Computed values

Q: What does transition-state theory on r²SCAN+rVV10 give for the reaction Ru(tmm)(CO)3 → Ru(tmm)(CO)2* + CO* (Ru(tmm)(CO)3 = tricarbonyl(trimethylenemethane)ruthenium) at a full inhibitor layer of benzaldehyde (bound by benzaldehyde → C7H5O* + ½ H2; 2.5 per nm²) on clean Ru(0001) surface (1.57 nm² slab cell, gas phase at 10 Pa) (remark: not checked against measurements; from a constrained structure, not a true saddle; other bonds change too; the inhibitors move aside, over an unknown barrier; the top may be a constrained point on the way into the layer; with estimated vibrations)?
A: The log10 of the prefactor of the reaction from the adsorbed state in s⁻¹ at 250 °C is 12.8 and the log10[k(250 °C)/s⁻¹] for the adsorbed precursor state reacting is -10.1.

Q: What does transition-state theory on r²SCAN+rVV10 give for the reaction [C2H3O2]* + Ru(acac)2(CO)2 → [C2H3O2]Ru(acac)2(CO)* + CO (Ru(acac)2(CO)2 = bis(acetylacetonato)dicarbonylruthenium) at a full inhibitor layer of acetic acid (bound by AcOH + OH* → C2H3O2* + H2O; 3.4 per nm²) on amorphous SiO2 surface with an OH density of 4.1 nm⁻² (1.45 nm² slab cell, gas phase at 10 Pa) (remark: not checked against measurements; an unconfirmed saddle; crowded by its periodic images; one patch of a glass that a learned potential made; the slab has a lower form; with estimated vibrations)?
A: The log10 of the prefactor of the reaction from the adsorbed state in s⁻¹ at 250 °C is 10.7 and the log10[k(250 °C)/s⁻¹] for the adsorbed precursor state reacting is -11.8.

Q: What does transition-state theory on r²SCAN+rVV10 give for the reaction Mo(CO)6 → Mo(CO)5* + CO* at a full inhibitor layer of octylphosphonic acid (bound by OctPO3H2 → PC8H18O3* + ½ H2; 5.4 per nm²) on clean W(110) surface (1.48 nm² slab cell, gas phase at 10 Pa) (remark: not checked against measurements; from a constrained structure, not a true saddle; the inhibitors move aside, over an unknown barrier; with estimated vibrations)?
A: The log10 of the prefactor of the reaction from the adsorbed state in s⁻¹ at 250 °C is 10.0 and the log10[k(250 °C)/s⁻¹] for the adsorbed precursor state reacting is -74.6.

Q: What does transition-state theory on r²SCAN+rVV10 give for the reaction SiMe2(nOct)(NMe2) → SiMe2(nOct)* + NMe2* (SiMe2(nOct)(NMe2) = (dimethylamino)dimethyl(octyl)silane) on amorphous Al2O3 surface with an OH density of 7.2 nm⁻² (2.22 nm² slab cell, gas phase at 10 Pa) (remark: this method missed its lab check on sticking probabilities; a lower path may exist; crowded by its periodic images; one patch of a glass that a learned potential made; the slab has a lower form; with estimated vibrations)?
A: The log10 of the prefactor of the reaction from the adsorbed state in s⁻¹ at 250 °C is 13.1 and the log10[k(250 °C)/s⁻¹] for the adsorbed precursor state reacting is -8.6.